At the RPBE ΔSCF on r²SCAN+rVV10 geometries level, a surface Mo atom (bonded to 10 Mo, and to Si and Cl of the adsorbate; 0.1 Å above the adsorbate-free surface's top heavy atom) beside reacted SiH2Cl2 (split into SiH2 (on Mo) and 2 × Cl (on Mo)) on adsorbate-free Mo(110) (adsorbate coverage of 0.89 per nm²) (remark: its lab check passed, but had no case like this; other products may be lower) shows a BE(Mo 3d5/2) relative to the Fermi edge with single-line experimental calibration of 227.68 eV and a Mo 3d5/2 binding energy shift relative to the substrate peak of -0.21 eV.